DFT results

an N dangling bond backed by three Al, with the N replaced by Se, near the Al$_{2}$O$_{3}$/Al$_{0.25}$Ga$_{0.75}$N(0001) interface (1.3 Å deep in Al$_{0.25}$Ga$_{0.75}$N, interface 2, N-face (000-1) Al$_{0.25}$Ga$_{0.75}$N/Al$_{2}$O$_{3}$) was studied in HSE06 hybrid DFT (remark: one site in one model; this method missed its lab check), where its isotropic HFCC (14N) of the atom with the largest spin population, charge state +1 equals 28.8 MHz.

Within r²SCAN+rVV10, Sr incorporated on the Al sublattice ($\mathrm{Sr_{Al}}$) in Al$_{4}$AsSb$_{3}$ (P-43m, no. 215) (ordered alloy) is found to have a shortest Sr–As bond length, q = 0 of 2.86 Å, a Sr dopant offset from the lattice site at q = 0 of 0.87 Å, a shortest Sr–As bond length, q = -1 of 2.94 Å and a Sr dopant offset from the lattice site at q = -1 of 0.70 Å.

Within harmonic transition-state theory on r²SCAN+rVV10//rev-vdW-DF2, the reaction Mo(cyclo[C(CH2)CHCHCHCHCH])(PhMe)* → Mo(PhMe)* + cyclo[C(CH2)CHCHCHCHCH]* on Mo(110) (remark: the same calculation in rev-vdW-DF2 missed its lab check on barriers; an adsorbate's ring lies on the surface, and has nearly left its metal) is found to have a log10 of the forward rate coefficient in s⁻¹ at 200 °C of 6.3, a log10 of the forward rate coefficient in s⁻¹ at 300 °C of 7.5, a log10 of the forward rate coefficient in s⁻¹ at 400 °C of 8.4 and a log10 of the reverse reaction rate per site in s⁻¹ at unit coverages and 300 °C of 2.6.

the second transition state in the aqueous cleavage of the In-O bond of In(OH)2(H2O)-OZn(OH)(H2O)2 (a cluster model of an oxide of In, Ga, Zn or Sn, such as IGZO or ITO) by H3PO4 (3 further explicit waters, etchant at 1 mol/L, a path on which the metal first binds the new group; at this point: In-O breaks and H transfer) was studied in ωB97M-V/SMD//B3LYP-D4, where its Wiberg index of the scissile In–O bond to the leaving group equals 0.23, its IAO partial charge of the central In equals 1.54 e and its intrinsic atomic orbital (IAO) charge of the departing oxygen equals -0.86 e.

Within DFT (PBEsol), the band of the Zr-O stretch of O bonded to two Zn and Zr (one mode per cell) at the reacting site before the step O-ZrCl3* + H2O → O-ZrCl2(OH)* + HCl (earlier: ZrCl4 binds at O-H and loses Cl as HCl) on a-InGaZnO$_{4}$ (6.9 OH/nm²) (1.2 nm² surface cell) (remark: such values missed their lab check in r2SCAN+rVV10; one small patch, and a learned potential made the glass; other bonds also changed, which the equation doesn't show) is found to have a vibrational frequency in the harmonic approximation of 679 1/cm.

Within r²SCAN+rVV10, an isolated Fe adatom on Rh(100) (remark: this method missed its lab check on barriers; the program warned about an electronic state) is found to have a lowest hopping diffusion barrier of 0.933 eV and an E$_{exch}$, barrier for swapping with a top-layer atom of 1.357 eV.

The recoil ejection of ZrF from the surface of monoclinic ZrO$_{2}$(-111) after fluorination to a coverage of 18.0 F/nm² (kick away from the surface along its normal, on ZrF as a whole, 3 Zr-O and 4 Zr-F anchoring bonds, Zr 1.80 Å below the topmost atom, 1.33 nm² cell, 0 K) was studied in r2SCAN meta-GGA (remark: on a coarse k-mesh that may miss the band edges), where its computed band-gap energy of the slab before the impulse is applied equals 4.70 eV.

inward diffusion of P at the Al-terminated γ-TiAl(110) surface (indices of the four-atom cell, 1.5 P atoms/nm², from its most stable site up to 2.15 Å deep to that 2.15 to 5 Å deep) was studied in RPBE on rescaled rev-vdW-DF2 geometries (remark: not checked against measurements; a whole plane shifted sideways, so it may depend on the slab's size; not the effective barrier, as the route passes a lower minimum that would trap the atom), where its energy of the saddle point relative to the starting site, without zero-point energy equals 2.19 eV.

A complex of a H interstitial defect and a Ga monovacancy ($\mathrm{H_{i}}$–$\mathrm{V_{Ga}}$) in monoclinic gallium oxide (Ga site surrounded by 4 O atoms averaging 1.84 Å away, m$_{tot}$(q = +2) = 2 μB, m$_{tot}$(q = +1) = 1 μB) was studied in HSE06 hybrid DFT (remark: the same atoms are lower as another defect; the carrier changes its orbital on the way; one vibration describes it poorly; the host also self-traps holes; such barriers missed their lab check, and real ones can be far lower), where its nonradiative hole capture barrier in the Marcus approximation, charge state +1 before capture equals 0.11 eV.

Within B2GP-PLYP-D3(BJ)//ωB97X-D3(BJ), gaseous MoCp(CO)2 (name: dicarbonyl(cyclopentadienyl)molybdenum) (remark: this method's mean absolute error is over its lab check's limit) is found to have an adiabatic electron affinity of 1.86 eV.

Within RPBE//r²SCAN+rVV10, the etch reaction CuCl(s) + HBr(g) → CuBr(g) + HCl(g) of bulk solid CuCl (F-43m) (remark: only r2SCAN+rVV10 has a lab check's verdict) is found to have a total reaction energy per atom removed of 1.13 eV.

Within LAK on r²SCAN+rVV10 geometries, 2H-WS2 (P63/mmc) with F on 6.25% of the S sites (2.3×10²¹ cm⁻³) (bulk layered crystal, periodic array of neutral dopants, at the undoped r2SCAN+rVV10 lattice, site symmetry m, no spin-orbit coupling) (remark: not checked against measurements; another form is close in energy, and other methods may prefer it) is found to have a majority-spin energy shift due to doping of the lowest-lying state of the split conduction band bottom of -0.177 eV, a majority-spin spectral weight of the lowest CBM sublevel of 32 %, an energy change from undoped to doped crystal for the second-lowest majority-spin sublevel of the conduction band minimum of -0.024 eV, a second-lowest split CB-edge level spectral weight, majority spin of 13 %, a doping-induced shift of the third-lowest level into which the conduction band edge splits, majority spin of 0.122 eV and a spectral weight of the third-lowest level into which the conduction band edge splits, majority spin of 18 %.

Within DD-r²SCAN, interstitial O in HfZrO4 (Pc) (net spin 1 μB at charge +1 and 0 μB at charge 0) (remark: one charge is never the lowest (negative U); the host also self-traps holes; such values missed their lab check) is found to have a vertical optical ionization energy, hole to the valence band, initial charge state +1 of 2.50 eV.

scission of the Si-O bond of SiF$_{3}$-OSi(CH$_{3}$)$_{3}$ by water in aqueous medium, with SiF$_{3}$-OSi(CH$_{3}$)$_{3}$ a cluster model of a silylated oxide or low-k film (microsolvated by 3 additional waters, in pure water, associative channel) was studied in ωB97M-V/SMD//B3LYP-D4 (remark: this method missed its lab check; no saddle was found, so a constrained structure stands in for it), where its electronic energy of transition state 1 (silicon–oxygen bond formation) referenced to the infinitely separated reactants equals -26.2 kJ mol⁻¹.

Within rev-vdW-DF2, an adsorbed B atom on Al$_{3}$Ti(110) with Al termination (boron in the energetically favored site, area density 1.4 nm⁻²) is found to have a height of the boron atom over the uppermost atoms of the pristine surface of 0.33 Å, a B–Al NN distance of 2.12 Å, a B–Ti NN distance of 2.22 Å and an AIM atomic charge q_B of -2.02 e.

one Zr atom on free-standing monolayer GaSe with one Se vacancy in the upper face was studied in rev-vdW-DF2 on r²SCAN+rVV10 geometries (remark: not checked against measurements; a trap on the path costs more to leave; from below, a trap on the path costs more to leave; assumes that the spin changes freely), where its crossing barrier from the upper face to the lower face, with the landed adatom as initial state equals 2.13 eV and its bottom-to-top penetration barrier (E$_{b}$) from the as-landed adsorbed state equals 0.22 eV.

the fifth transition state in the aqueous cleavage of the Si-O bond of SiF3-OHf(OH)3 (a cluster model of a silicate of Hf) by HF (3 further explicit waters, etchant at 1 mol/L, associative path; at this point: Si-O breaks) was studied in B3LYP-D4/C-PCM, where its length of the Si–O bond to the leaving group equals 2.748 Å and its imag. freq. (abs. value) equals 76 1/cm.

Within r2SCAN meta-GGA, Cr incorporated on the B sublattice ($\mathrm{Cr_{B}}$) in Al$_{7}$BN$_{8}$ (Cm, no. 8) (ordered alloy) is found to have a chromium Bader net charge at a total defect charge of +3 of 1.91 e, a chromium Bader net charge at a total defect charge of +2 of 1.85 e, a chromium Bader net charge at a total defect charge of +1 of 1.76 e, a chromium Bader net charge at a total defect charge of 0 of 1.60 e, a chromium Bader net charge at a total defect charge of -1 of 1.29 e and a chromium Bader net charge at a total defect charge of -2 of 0.87 e.

Within B3LYP-D4/C-PCM with 12 explicit outer waters, Pd(C$_{2}$H$_{6}$NO)(H$_{2}$O)$_{2}$⁺ (aq) (square planar, singlet, ligand bound by 1 alcohol O and 1 amine N; ligand, in any protonation state: ethanolamine) is found to have an average bond distance between Pd and the ligand's alcohol O of 1.998 Å, an avg. d(Pd–N_amine) of 2.019 Å, an average Pd–OH₂ bond length of 2.089 Å, a no. of H-bonds donated to outer H₂O of 6 and a number of hydrogen bonds donated to the solute by outer-shell water molecules of 4.

The band of the scissor of NH2 bonded to Hf and Si (one mode per cell) at the reacting site before the step N-Hf(NH2)(NMe2)2* + NH3 → N-Hf(NH2)2(NMe2)* + HNMe2 (earlier: Hf(NMe2)4 binds at N-H and loses NMe2 as HNMe2, then NH3 replaces the grafted group's NMe2 with NH2, releasing HNMe2) on NH$_{2}$/NH-terminated β-Si$_{3}$N$_{4}$(0001) (6.0 NH$_{2}$ nm⁻², 6.0 NH nm⁻²) (1.5 nm² surface cell) was studied in DFT (PBEsol) (remark: not checked against measurements; rough, from few k-points), where its IR intensity per cell summed over both in-plane directions equals 70 km/mol.

Within r2SCAN meta-GGA, an O atom (bonded to 2 In and 2 Zn; 2.75 Å from the defect) at an O vacancy (charge +2; the missing O was bonded to 2 In, 1 Ga and 1 Zn; nearest metals Ga at 1.6 Å, Zn at 1.9 Å, In at 2.5 Å, In at 2.7 Å and In at 3.3 Å) in amorphous In-Ga-Zn oxide (In:Ga:Zn = 2:1:2) (remark: such values missed their lab check; a learned potential made the glass; includes a lasting rearrangement of the glass) is found to have an electric quadrupole coupling constant C_Q of the O-17 nucleus of -2.60 MHz and an asymmetry parameter of the nuclear quadrupole interaction of 0.74.

Within rev-vdW-DF2, the Si$_{3}$H$_{8}$* → SiH$_{3}$SiH$_{2}$SiH$_{2}$* + H* step on a RhSi(011) surface (MnP type, b < a < c) terminated by Si and precovered with 12.6 Si atoms per nm² (supercell area of 1.58 nm²) (remark: this method missed its lab check on clean surfaces' barriers; the search may have missed a lower arrangement of the layer) is found to have an activation energy from the adsorbed reactant of 0.31 eV, a reverse barrier height, E$_{b}$,rev, from products at infinite separation on the surface of 1.07 eV and a transition-state energy relative to the gas-phase reactant of -0.27 eV.

Within r²SCAN+rVV10//rev-vdW-DF2, the reaction Ni(CH2CHCH2)2(g) + 12 N2O(g) → Ni(s) + 6 CO2(g) + 5 H2(g) + 12 N2(g) (remark: this method missed its lab check, putting depositions too far uphill) is found to have an E$_{elec}$(products) − E$_{elec}$(reactants) of -28.89 eV, a reaction free energy ΔG(T = 200 °C, p$_{i}$ = 1 bar for each gas) of -36.66 eV, a reaction free energy ΔG(T = 300 °C, p$_{i}$ = 1 bar for each gas) of -38.00 eV and a reaction free energy ΔG(T = 400 °C, p$_{i}$ = 1 bar for each gas) of -39.37 eV.

Within r²SCAN+rVV10, an antiparallel bilayer of CdI2-type CaBr2 with its upper layer shifted 5/12 of the cell's long diagonal from AbC CbA stacking (sites lettered from the bottom, anions in capitals, AbC AcB is at 1/3) (remark: not checked against measurements) is found to have a relative energy ΔE (reference: AbC AcB stacking) of 8.87 meV per unit cell, a vertical separation between the closest atomic planes of neighboring layers of 3.240 Å and a Δφ (electrostatic potential in vacuum, above minus below) of -23.4 mV.